Computed values

1. ErCd4 (Imma): a learned potential, harmonic, on a structure that the potential relaxed and DFT didn't lowest Γ-point optical phonon frequency from a machine-learned potential (negative if imaginary) 40 cm⁻¹, maximum phonon frequency at Γ from a machine-learned interatomic potential (no NAC) 160 cm⁻¹, phonon ω_min over cell-doubling q (ML potential, < 0 if imaginary) -19 cm⁻¹, largest imaginary phonon frequency from a machine-learning potential (given as negative, 0 if none) -19 cm⁻¹, upper limit of the phonon spectrum predicted by an ML potential 161 cm⁻¹
2. LiGaMo2O8 (P-1): Boltzmann equation in the hybrid HSE06 ratio of coherences' conductivity κC to total lattice thermal conductivity at room temperature (Boltzmann equation, HSE06) 45.44 %, HSE06 Boltzmann-transport lattice thermal conductivity anisotropy (highest/lowest direction) at room temperature 1.29, lattice thermal conductivity along the least conductive direction at room temperature (BTE, HSE06) 1.16 W/mK, avg. phonon linewidth/frequency (300 K, BTE, HSE06) 7.95 %, average lattice thermal conductivity at room temperature (HSE06) 1.29 W/mK